Computed values

In-Ga-Zn oxide (amorphous, 3:1:1 metal atomic ratio), O atom (neighbours In at 2.12 Å (which has 6 O), In at 2.14 Å (6 O), In at 2.18 Å (5 O), In at 2.28 Å (4 O); 3.66 Å from the defect) at an O vacancy (charge 0; the missing O was bonded to 3 In; nearest metals In at 1.7 Å, In at 2.0 Å, In at 2.6 Å, Zn at 3.3 Å and In at 3.6 Å), broadened by 1 eV, energy scale aligned to the experimental peak of ZnO by LAK with a full core hole on r2SCAN geometries (remark: not checked against measurements; a learned potential made the glass) => peak cross-section of the O K-edge absorption (1st of 3 peaks) 0.91 Mb, peak cross-section of the O K-edge absorption (2nd of 3 peaks) 0.68 Mb, peak cross-section of the O K-edge absorption (3rd of 3 peaks) 0.36 Mb
glassy In2O3, O atom (of a hydroxyl; neighbours In at 2.23 Å (which has 6 O), In at 2.28 Å (6 O), In at 2.38 Å (6 O), In at 2.58 Å (6 O); H at 0.970 Å; 0.97 Å from the defect) at interstitial H (charge +1; as a hydroxyl; nearest metals In at 2.5 Å, In at 2.5 Å, In at 2.6 Å, In at 2.7 Å and In at 2.8 Å), broadened by 1 eV, energy scale aligned to the experimental peak of ZnO by r2SCAN with a full core hole (remark: not checked against measurements; a learned potential made the glass) => peak cross-section of the O K-edge absorption (1st of 2 peaks) 1.05 Mb, peak cross-section of the O K-edge absorption (2nd of 2 peaks) 1.16 Mb
In-Ga-Zn oxide (amorphous, 10:1:1 metal atomic ratio), O atom (neighbours Ga at 2.05 Å (which has 6 O), In at 2.13 Å (6 O), In at 2.15 Å (5 O), In at 2.19 Å (6 O)), quenched structure 3, no defects, broadening of 1 eV, energy axis shifted so the ZnO peak matches experiment by r2SCAN with half a core hole (remark: not checked against measurements; a learned potential made the glass) => peak cross-section of the O K-edge absorption (1st of 3 peaks) 1.10 Mb, peak cross-section of the O K-edge absorption (2nd of 3 peaks) 0.87 Mb, peak cross-section of the O K-edge absorption (3rd of 3 peaks) 1.01 Mb
amorphous InGaZnO4, O atom (neighbours Ga at 1.89 Å (which has 4 O), Zn at 1.95 Å (4 O), In at 2.30 Å (6 O), In at 2.50 Å (5 O); 3.98 Å from the defect) at an O vacancy (charge +2; the missing O was bonded to 3 In and 1 Zn; nearest metals In at 2.1 Å, Zn at 2.2 Å, In at 2.4 Å, In at 2.9 Å and Ga at 3.0 Å), 1 eV broadening, energy scale calibrated to ZnO's measured peak by LAK with a full core hole on r2SCAN geometries (remark: not checked against measurements; a learned potential made the glass) => peak cross-section of the O K-edge absorption (1st of 3 peaks) 0.94 Mb, peak cross-section of the O K-edge absorption (2nd of 3 peaks) 0.73 Mb, peak cross-section of the O K-edge absorption (3rd of 3 peaks) 0.64 Mb